Computed values

compound & space group & case & method & calculated energy gap [eV] \\
\hline
Ba7Sb4O & C2/m & (001) surface, 9.7 Å film & DFT-r2SCAN & 1.37 \\